DFT results

Q: What does the study of doping limits (r²SCAN+rVV10, against HSE06's band edges) give for orthorhombic InS (Pnnm)?
A: The n-type doping limit below the conduction band minimum is -0.29 eV and the p-type Fermi-level pinning energy above the valence-band maximum is 0.09 eV.

Q: What does r2SCAN meta-GGA give for LaNiO6RuSr (Pc)?
A: The bulk modulus K is 162 GPa.

Q: What does GGA-PBEsol give for the Cu2OTi3 (111) surface (P4_132)?
A: The surface energy γ is 2.16 J m-2.

Task: estimate the r2SCAN meta-GGA result for Y2Zr2N3 (R-3m).
Answer: Wulff-shape surface energy Σγ_hkl A_hkl/ΣA_hkl 1.23 J m-2, percentage area of the main crystallographic form in the equilibrium habit 57 %, flatness of the Wulff construction 1, elongation of the Wulff polyhedron 1.06, Wulff crystal sphericity 0.85 and E_f of a 5 nm nanoparticle -1.444 eV/atom

Task: estimate the HSE06 hybrid DFT result for Ca3Cl8In2 (C2/m).
Answer: calculated Eg 4.73 eV

Task: estimate the r2SCAN meta-GGA result for Al72La23Zr (P-6m2).
Answer: volume 22.2 Å³ per atom

Q: What does r²SCAN+U+rVV10 give for dehydrated dioptase (CuO3Si)?
A: The shear modulus μ is 34 GPa and the E is 91 GPa.

Q: What does r²SCAN+rVV10 give for ordered Mg0.2Cd0.8Te (I-4m2)?
A: The formation energy per atom is -0.62 eV/atom.